Cu2O(111) (clean surface), surface Cu atom (bonded to O, and to O of the adsorbate; 0.6 Å below the adsorbate-free surface's top heavy atom) beside reacted CF3COOH (split into C2F3O2 (on Cu) and H (on O)), surface coverage 0.81 nm⁻² by r2SCAN+rVV10 (remark: another termination may be more stable; the surface is metastable, as it has a lower form; includes a rearrangement of the slab; other products may be lower) → d_Cu-O 1.85 Å, d(Cu–O_ads) 1.84 Å